## trigonal Eu2O2Br [P-3m1, trigonal]
r²SCAN+U results
valence energy difference E(3+) − E(2+): -0.16 eV per ion
divalent-to-trivalent volume collapse: 6.6 %

## orthorhombic CuMn2F6 [Pbcn, orthorhombic]
r²SCAN+U results
formation enthalpy: -2.57 eV/atom

## tetragonal ordered Mg0.5Cd0.5BeTe2 [I-42m, tetragonal]
r²SCAN+rVV10 results
V/N: 27.8 Å^3/atom

## Ca3Os2Ga2Si4 [Immm]
r2SCAN results
formation enthalpy: -0.54 eV/atom